DFT results

crystal & symmetry & system & theory & remark & total magnetic moment per atom [Bohr magnetons per atom] \\
\hline
AlAs$_{2}$FeO$_{6}$ & Pmm2 & - & r²SCAN+rVV10 & - & 0.50 \\
Ti₂CoMgO₆ & R3 & - & RPBE & - & 0.30 \\
intermetallic PdCo$_{3}$ & R$\bar{3}$m & - & r2SCAN meta-GGA & - & 1.52 \\
SSe$_{3}$SnV & - & atomically thin sheet & revPBE & - & 0.13 \\
intermetallic MnNi & Amm2 & +3% uniaxial strain parallel to [010] & GGA-PBEsol & - & 0.00 \\
Co2Ir & I4/mmm & at 10 GPa & PW91 & - & 0.00 \\
zirconium chromium boride Zr$_{2}$CrB$_{2}$ & P4/mbm & (001)-plane biaxial strain: +3% & r2SCAN meta-GGA & not the ground state & 0.34 \\
calcium manganese antimonide CaMnSb$_{2}$ & I4/mmm & 8 GPa & r²SCAN+rVV10 & - & 0.00 \\